Within PET-MAD-S 1.6 (machine-learned potential), BaMgF4 in Cmc21 is found to have an energy of formation of -4.05 eV per atom. Within HSE06+D3(BJ), Au2N4TeSe in No. 1 is found to have an energy of formation of 0.06 eV per atom.